Computed values

| Crystal | Symmetry | Case | Functional | Calculated smallest direct gap [eV] |
|---|---|---|---|---|
| AuBiOSe | P4/nmm | cell parameters taken from AgBiOSe | HSE06 hybrid DFT | 0.875 |